First-principles data

magnesium monoxide, Mg vacancy neighboring a Ti-on-Mg substitution, charge +2, spin 1, about C2v symmetry, nucleus: Ti with 6 O at 1.88 to 2.10 Å, part of the defect, 4.58 Å from the atom with the most spin by HSE06 (remark: transition-metal guests' couplings missed their lab check; HSE06, which gave the structure, may spread the hole too far) => principal titanium-47 hyperfine parameter closest to zero -0.02 MHz, intermediate-magnitude principal value of the ⁴⁷Ti hyperfine tensor -0.02 MHz, principal value of A(⁴⁷Ti) with the largest magnitude -0.11 MHz, core contribution to A$_{iso}$(⁴⁷Ti) -0.05 MHz
interstitial H in amorphous In-Si oxide (In:Si = 5:1), charge -1, with H bonded to In at 1.73 Å, In at 2.06 Å, and 2.44 Å from the nearest O by r²SCAN (remark: a learned potential made the glass; this method's wavenumbers just missed their lab check) => ω$_{max}$ of H (harmonic) 1856 cm^-1, Bader atomic charge of H -0.41 e
amorphous mixed oxide of indium, gallium and zinc in the atomic proportions 1:3:2, O atom (of those within 4 Å) whose 1s level changes most at an O vacancy holding two H (charge 0) by LAK on r2SCAN geometries (remark: such values missed their lab check; a learned potential made the glass; some sites aren't minima in HSE06; some sites include a lasting rearrangement of the glass) => mean absolute nuclear quadrupole coupling constant C_Q of oxygen-17 across 8 sites 3.96 MHz, minimum magnitude of the ¹⁷O quadrupolar coupling constant C_Q over 8 sites 2.56 MHz, maximum magnitude of the ¹⁷O quadrupolar coupling constant C_Q over 8 sites 5.15 MHz, variability (1 SD) in the magnitude of the ¹⁷O QCC (C_Q) across 8 sites 0.93 MHz
α-cristobalite SiO$_2$ (101) with silanol number α$_{OH}$ = 4.9 nm⁻² (single silanols), surface O atom (bonded to H and Si, and to Sr of the adsorbate; 0.4 Å below the adsorbate-free surface's top heavy atom) beside intact adsorbed SrCp2, areal coverage of 0.61 per square nanometer by HSE06 ΔSCF on r2SCAN+rVV10 geometries (remark: its lab check passed, but had no case like this) => O 1s BE (vs. E$_{vac}$ of the adsorbate-free surface, one-point calibration to experiment) 537.75 eV, O 1s core-level shift with respect to the substrate line -0.20 eV
amorphous mixed oxide of indium, gallium and zinc in the atomic proportions 4:1:1, O atom (bonded to 3 In and 1 Zn; 3.66 Å from the defect) at an O vacancy (charge 0; the missing O was bonded to 4 In; nearest metals In at 1.8 Å, In at 2.1 Å, In at 2.2 Å, In at 2.8 Å and In at 3.5 Å) by r²SCAN (remark: such values missed their lab check; a learned potential made the glass; includes a lasting rearrangement of the glass) => NQCC C_Q for ¹⁷O -3.62 MHz, electric field gradient asymmetry parameter 0.78
bare W(110), band of the N-H stretch of NH bonded to C and two W (one mode per cell) at the reacting site after the step aniline → NHPh* + H* (aniline dissociates at a bond to H), 1.1 nm² cell by GGA-PBEsol (remark: not checked against measurements; the product may have lower forms) => infrared band strength per cell for out-of-plane polarisation 3.9 km/mol
amorphous indium zinc oxide with an atomic In:Zn ratio of 5:1, In atom (bonded to 5 O at 2.07 to 2.15 Å), no defects, quench #3 by r2SCAN with semicore states (remark: such values missed their lab check, which had only other elements; a learned potential made the glass) => ¹¹⁵In nuclear quadrupole coupling constant (C_Q) 212 MHz
fluorinated monoclinic HfO2(-111), with 18.3 F per nm², then modified (O replaced by 2 F: 2.3 per nm²), recoil ejection of HfF from the surface, HfF launched outward along the surface normal with 11.92 eV, all its atoms moving at one velocity, 4 Hf-F and 1 Hf-O surface bonds, Hf 2.01 Å below the highest atom, 1.31 nm² cell at 0 K, single run by r2SCAN molecular dynamics => outgoing polar angle θ$_{out}$ of HfF$_3$ at the point of escape 17 deg, in-plane COM kinetic energy of the outgoing HfF$_3$ as it escapes the surface 0.11 eV, rovibrational kinetic energy of HfF$_3$ as it clears the surface 0.24 eV, lattice kinetic energy as the departing HfF$_3$ clears the slab 1.32 eV, Δr$_{max}$ of the slab atoms as the ejected HfF$_3$ comes clear 1.21 Å
Nb occupying a single Si vacancy 2.6 Å below the MnP-type RhSi(011) surface with Si termination, shortest axis b, longest axis c by BEEF-vdW on rescaled rev-vdW-DF2 geometries (remark: the same calculation in rev-vdW-DF2 missed its lab check on pure metals; reference state: a whole plane shifted sideways, so it may depend on the slab's size) => energy change on moving the impurity to this site from an equivalent site 4.2 Å below the surface -0.85 eV
gas-phase dissociation Y(NH2)(OEt)2 → Y(NH2)(OEt) + OEt by ωB97M-V//ωB97X-D3(BJ) (remark: not checked against measurements; a structure keeps a stray imaginary mode) => bond dissociation energy (BDE) at 0 K 4.82 eV
θ-aluminium oxide, interstitial H, spin state with total moment 0 μB for defect charge +1 and 1 μB for defect charge 0 by HISS (remark: one charge is never the lowest (negative U); the carrier changes its orbital on the way; from an extrapolated curve; such barriers missed their lab check, and real ones can be far lower) => classical barrier to electron trapping by the defect in charge state +1, from configuration-coordinate curves 0.29 eV, E$_b$ (Marcus), electron capture, q = +1 0.33 eV, Marcus barrier for valence-band hole capture by the 0 charge state 0.34 eV
4H-carborundum, Ge-on-Si substitution neighboring a B-on-Si substitution, 4H polytype, charge 0, spin 1/2, on the hexagonal site of Si and the hexagonal site of Si, about C1 symmetry, nucleus: C with 4 Si at 1.89 to 1.90 Å, 2.96 Å from the atom with the most spin by HSE06 => smallest-magnitude principal value of the ¹³C hyperfine tensor 6.54 MHz, ¹³C hyperfine tensor eigenvalue with the second-largest absolute value 6.76 MHz, principal ¹³C hyperfine coupling constant of largest magnitude 25.4 MHz, core-polarization contribution to the ¹³C isotropic hyperfine coupling constant -6.78 MHz